Simulation summary

Compound	Symmetry	Case	Theory	Remark	Result
HF2⁻-induced splitting of the Hf–O bond in a water-solvated hafnium silicate cluster (HfF3-OSi(OH)3)	-	plus 3 explicit H2O, etchant conc. 1 M, route beginning with attachment of the incoming group to the metal	LC-ωPBE-D3(BJ)/SMD//B3LYP-D4	this method missed its lab check; includes the metal's uptake of water; the metal may hold too few waters; forms with a further bridge, which can be much lower, were left out	Gibbs energy of the fourth transition state relative to the separated reactants (Hf-O breaks, 25 °C) -98.1 kJ/mol
non-crystalline In–Ga–Zn oxide with [In]:[Ga]:[Zn] = 1:3:6	-	Zn atom (bonded to 4 O; 3.63 Å from the defect) at an O vacancy (charge 0; the missing O was bonded to 4 Zn; nearest metals Zn at 1.6 Å, Zn at 1.8 Å, Zn at 1.8 Å, Zn at 2.9 Å and Zn at 3.1 Å)	r2SCAN	such values missed their lab check; a learned potential made the glass	quadrupole coupling C_Q of ⁶⁷Zn -27.8 MHz; field-gradient asymmetry η 0.53
monoclinic HfO2	-	N–Ca defect pair (N_{O}–Ca_{Hf}), charge +2, spin 1/2, on the O site with 3 Hf at a mean 2.08 Å, about C1 symmetry, nucleus: Ca with 6 O at 2.11 to 2.32 Å and 1 N at 2.49 Å, part of the defect, 2.49 Å from the atom with the most spin	PBEsol on HSE06 geometries	-	quadrupole coupling eQVzz/h of ⁴³Ca -6.21 MHz; net spin on the atom (in its Voronoi cell) 0.003 electrons
IrCl(CO)3 adsorbed on (110)-oriented IrAl with Al/Ir termination after predeposition of 15.6 Ir atoms/nm²	-	supercell area of 1.02 nm²	RPBE//rev-vdW-DF2	the same calculation in rev-vdW-DF2 missed its lab check on clean surfaces; it may split as it lands	adsorption energy (negative if bound) -2.35 eV
aqueous-phase water attack that cleaves the Si-C bond of a low-k carbon-doped oxide model (the Si(OH)3-CH3 cluster)	-	cluster-continuum, 1 added explicit waters, pure H2O, direct pathway without adduct intermediate	ωB97M-V/C-PCM//B3LYP-D4	this method missed its lab check	Gibbs energy barrier at 25 °C (largest rise from the reactants or any minimum reached first) 207.0 kJ/mol; log10 of the Eyring rate per bond in s⁻¹ (25 °C, in pure water) -23.5
clean Ta(110)	-	ordered monolayer of the thiol C7H8S (R-SH → RS* + ½ H2, R = benzyl)	rev-vdW-DF2	not checked against measurements; a small difference, which magnifies errors; at one density or more, a packing with broken molecules is lower, so the layer may not last; at one density or more, a ring has leant over, and binds through its carbons	reaction energy per added molecule (on going from 3.72 to 4.35 per nm², negative if favourable) -0.4 eV
amorphous Ga-Zn-O with Ga:Zn = 1:2	-	Zn atom (bonded to 4 O at 1.91 to 2.07 Å), defect-free quenched configuration #4	r²SCAN with semicore states	such values missed their lab check; a learned potential made the glass	quadrupole coupling C_Q of ⁶⁷Zn 32.5 MHz
amorphous Ga-Zn-O with Ga:Zn = 1:5	-	O atom (neighbours Zn at 1.87 Å (which has 4 O), Zn at 1.91 Å (4 O), Zn at 1.93 Å (4 O)), pristine, quenched model 2, 1 eV broadening, energies calibrated against the measured ZnO peak	r²SCAN with half a core hole	such values missed their lab check; a learned potential made the glass	onset of the O K-edge absorption (where the cross-section reaches 0.25 Mb) 531.52 eV; centroid of the O K-edge absorption (over 528 to 548 eV) 538.75 eV; peak energy of the O K-edge absorption (1st of 3 peaks) 536.5 eV; peak energy of the O K-edge absorption (2nd of 3 peaks) 544.4 eV; peak energy of the O K-edge absorption (3rd of 3 peaks) 547.0 eV
first transition state in the aqueous cleavage of the Si-O bond of Si(CH3)(OH)2-OH (a cluster model of a low-k organosilicate) by water (helped by H3PO4)	-	3 further explicit waters, etchant at 1 mol/L, associative path; at this point: Si-O forms and 2 H transfers	ωB97M-V/SMD//B3LYP-D4	-	Si-O Wiberg bond order (bond to the leaving group) 0.51; intrinsic atomic orbital charge on the central Si 1.80 e; intrinsic atomic orbital charge on the leaving O -0.75 e; Si-O Wiberg bond order (forming bond) 0.23
wurtzite AlN alloyed with Ca and Ge at 25% and 25% of the cation sites, respectively	-	fully relaxed Al24Ca12Ge12N48 supercell, one special quasi-random structure	r²SCAN+rVV10	-	mean Bader charge of Ca 1.45 e
the reaction SiCl4* → SiCl3* + Cl* on Si-terminated IrSi(011) (axes b < a < c) precovered with 19.1 Ir per nm²	-	1.57 nm² cell	optB88-vdW//rev-vdW-DF2	the same calculation in rev-vdW-DF2 missed its lab check on clean surfaces' barriers; the surface itself rearranges	activation barrier from the adsorbed reactant 0.29 eV
hexagonal La2O3	P-3m1	F on O's site, on the O site with 6 La neighbours at a mean 2.73 Å, net spin 0 μB at charge +1 and 1 μB at charge 0	DD-r²SCAN	the host also self-traps holes; such values missed their lab check	vertical emission energy if radiative (hole capture at charge 0) 4.45 eV
monoclinic Ga2O3	-	O–Zr defect pair (O_{i}–Zr_{Ga}), charge 0, spin 1/2, on the Ga site with 6 O at a mean 2.00 Å, about C1 symmetry, nucleus: O with 3 Ga at 1.84 to 1.94 Å, 2.19 Å from the atom with the most spin	HSE06	this charge is never the stable one	principal ¹⁷O hyperfine value (smallest in size) -22.5 MHz; principal ¹⁷O hyperfine value (middle in size) -23.1 MHz; principal ¹⁷O hyperfine value (largest in size) -91.0 MHz; core-polarization part of the isotropic ¹⁷O hyperfine coupling 18.9 MHz
non-crystalline In–Ga–Zn oxide with [In]:[Ga]:[Zn] = 1:2:1	-	21 O atoms (those within 4 Å of the defect) at an O vacancy with one H 3.9 Å away (charge -1; as H on metal; the missing O was bonded to 1 In and 2 Ga; the metals nearest to the vacant site are In at 1.4 Å, Ga at 1.7 Å, Zn at 2.2 Å, Ga at 2.8 Å and Zn at 3.6 Å)	r2SCAN	not checked against measurements; a learned potential made the glass; metals trap two of the electrons, and in HSE06 such forms are almost never as stable as charge +1; without the cell's charged background, about 0.2 eV higher per unit of positive charge	mean initial-state O 1s binding-energy shift (relative to the same atoms without the defect) -0.03 eV
C_Si near the interface of SiO2 with the polar (0001) and (000-1) faces of 4H-SiC	-	distance from interface 2 3.8 Å, within 4H-SiC, (000-1) C-face in contact with SiO2	TASK	one site in one model; one charge is only metastable; its depth differs with its charge; the same calculation in HSE06 missed its lab check	transition level above valence band of 4H-SiC (+1/0) -0.44 eV
otherwise clean GaP(110)	-	reaction C2H5* + H* → C2H6(g) (recombinative desorption) at two top atoms that face each other across a trough (Ga-C2H5 and P-H), 1.25 nm² cell	HSE06-D3(BJ)//r²SCAN+rVV10	its k-points omit Γ, so the gap may be too wide	lowest unoccupied level of the slab (after the step, with any gaseous product gone, relative to vacuum) -3.69 eV